crystal, system, functional, mean length of the stretching bonds [Å]
(101) surface of α-cristobalite SiO2 with 4.9 Q³ silanols/nm², "band of the O-H stretch of weakly hydrogen-bonded OH bonded to Si (the higher in wavenumber of 2 such; 2 modes per cell) at the reacting site before the step Ge-O-H* + HfCl4 → Ge-O-HfCl3* + HCl (earlier: GeCl4 binds at O-H and loses Cl as HCl, then H2O replaces the grafted group's Cl with OH, releasing HCl (three times)), simulation cell of 1.6 nm²", PBEsol, 0.978